Compound & Case & Theory & Remark & Electron affinity [eV] \\
\hline
SbGaSe2Te & free-standing 2D crystal & DFT (LDA) & doubtful & 4.60 \\